Simulation summary

compound, method, metal–substrate distance [angstrom]
W(110) on AlF3(01−12) (rhombohedral trifluoride structure), r²SCAN+rVV10, 2.08
Pt(111) in contact with Sr-terminated SrZrO3(101), r²SCAN+rVV10, 2.47
Pb(111) in contact with LaScO3(010), r²SCAN+rVV10, 2.14
In(101) in contact with YOF(0001), r²SCAN+rVV10, 2.91
K(110) in contact with α-cristobalite-structured SiO2(101), r²SCAN+rVV10, 1.19
TiN(001) in contact with ZnWO4(010), r²SCAN+rVV10, 2.19
Ni(111) on WO3(001) (monoclinic tungsten trioxide structure), r²SCAN+rVV10, 1.37
Al(111) in contact with YF3(001), r²SCAN+rVV10, 2.19